Computed values

r²SCAN gives MgCo$_2$O$_4$ (magnesium cobaltite) (Fd$\bar{3}$m, cubic) a Debye mean of the sound speeds of 4.45 km/s, a highest sound speed in any direction of 8.48 km/s, a lowest sound speed in any direction of 3.10 km/s, an acoustic impedance of a polycrystal of 41.2 MRayl and a least lattice thermal conductivity at 300 K by Cahill's model of 1.47 W/(m K). r2SCAN+rVV10 predicts that Mg$_2$NaK$_3$Si$_2$O$_8$ (Pca2$_1$, orthorhombic) has a Debye mean of the sound speeds of 3.97 km/s, a highest sound speed in any direction of 6.88 km/s, a lowest sound speed in any direction of 2.89 km/s, an acoustic impedance of a polycrystal of 18.0 MRayl and a least lattice thermal conductivity at 300 K by Cahill's model of 1.11 W/(m K). r2SCAN+rVV10 gives Al$_4$Be$_6$Si$_8$C$_{11}$N$_4$ (P3m1, trigonal) a Debye mean of the sound speeds of 8.40 km/s, a highest sound speed in any direction of 13.04 km/s, a lowest sound speed in any direction of 6.89 km/s, an acoustic impedance of a polycrystal of 37.7 MRayl and a least lattice thermal conductivity at 300 K by Cahill's model of 1.77 W/(m K). r2SCAN+U gives the barium nickel oxide Ba$_3$Ni$_2$O$_6$ (R$\bar{3}$c, rhombohedral) a Debye mean of the sound speeds of 3.13 km/s, a highest sound speed in any direction of 5.99 km/s, a lowest sound speed in any direction of 2.45 km/s, an acoustic impedance of a polycrystal of 34.7 MRayl and a least lattice thermal conductivity at 300 K by Cahill's model of 0.91 W/(m K).